DFT results

- ScSrAsH2 (Cmcm, no. 63): r2SCAN root-mean-square displacement of Sr along one axis at 0 K 0.042 Å, root-mean-square displacement of Sc along one axis at 0 K 0.045 Å, root-mean-square displacement of As along one axis at 0 K 0.041 Å, root-mean-square displacement of H along one axis at 0 K 0.140 Å
- Al2MgTe3Se (P1, no. 1), electron carriers: HSE06 + spin-orbit coupling Seebeck coefficient at 600 K and a carrier concentration of 1e+18 cm⁻³ -525 μV K⁻¹, Seebeck coefficient at 600 K and a carrier concentration of 1e+19 cm⁻³ -333 μV K⁻¹, Seebeck coefficient at 600 K and a carrier concentration of 1e+20 cm⁻³ -183 μV K⁻¹, Seebeck coefficient at 600 K and a carrier concentration of 1e+21 cm⁻³ -86 μV K⁻¹
- KGe3TaO9 (P-6c2, no. 188): r2SCAN (remark: signs depend on the cell's orientation) frequency-doubling coefficient d22 -0.21 pm/V
- ZrGeSeS3 (Cmc21), at 300 K: r2SCAN+rVV10 percentage ratio of third-order to harmonic forces under classical thermal sampling 16, percent of heat-carrying phonon scattering due to four-phonon processes 6, coherence contribution to lattice thermal conductivity in percent 1
- Bi6MoO12 (R-3), holes: HSE06 + spin-orbit coupling Seebeck coefficient at room temperature and a carrier concentration of 1e+18 cm⁻³ 542 μV K⁻¹, Seebeck coefficient at room temperature and a carrier concentration of 1e+19 cm⁻³ 346 μV K⁻¹, Seebeck coefficient at room temperature and a carrier concentration of 1e+20 cm⁻³ 174 μV K⁻¹, Seebeck coefficient at room temperature and a carrier concentration of 1e+21 cm⁻³ 65 μV K⁻¹
- ordered In0.75Al0.25Sb (P-43m, no. 215), electron carriers: r2SCAN + spin-orbit coupling (remark: The undoped crystal's own electrons and holes change the coefficient by 10 μV/K or more up to 10¹⁸ per cm³ at 900 K, and the second set's often at heavier doping and lower temperature too. Those values hang on the gap, and on giving electrons and holes the same relaxation time. r2SCAN usually makes a gap too narrow. HSE06 gives these bands a gap of 0.60 eV) peak relaxation-time-normalized power factor at room temperature with S at least 100 μV K⁻¹ in absolute value 0.68 ×10¹⁰ W/(m K² s), peak relaxation-time-normalized power factor at 600 K with S at least 100 μV K⁻¹ in absolute value 23 ×10¹⁰ W/(m K² s)
- HfTeO5 (C2/c, no. 15): r2SCAN Frohlich constant for electrons 1.98, polaron binding energy E_pol (electron) 145 meV, electron effective mass including polaronic renormalisation 0.84 m_e, valence-band Fröhlich constant 3.74, E_bind of the hole polaron 282 meV, m* (hole polaron) 5.1 m_e
- ZnSnS2O8 (R-3, no. 148): r2SCAN (remark: has imaginary modes) high-frequency relative permittivity 3.50, refr. index 1.87, birefringence Δn 0.070, optical reflectivity at photon energies below Eg 0.092, electronic polarisability 15.3 Å³ per formula unit, maximum polar LO phonon wavenumber 1185 1/cm